As2 Mg4 S1 (No. 156) (ordered, space group P3m1, 50% unlike pairs) was studied in PET-OMat-S (machine-learned potential), where its energy measured from that of the P-6m2 ordering with an unlike-pair fraction of 100% equals 76.12 meV/atom.